Simulation summary

Q: What does r2SCAN give for Y₂CuAl in Fm3̄m, cubic?
A: The plasma energy is 3.10 eV, the Fermi velocity v_F (rms) is 3.53 ×10⁵ m/s and the ρλ is 18.9 ×10⁻¹⁶ Ω m².

Q: What does r2SCAN give for La₂Cr₂C₃ in C2/m, monoclinic?
A: The plasma energy is 2.10 eV, the Fermi velocity v_F (rms) is 2.49 ×10⁵ m/s, the ρλ is 30.3 ×10⁻¹⁶ Ω m², the minimum plasma energy ħω_p is 1.36 eV, the ħω_p (max) is 2.84 eV and the electrical resistivity times electron mean free path (ρ·λ) for transport along the best axis is 18.8 ×10⁻¹⁶ Ω m².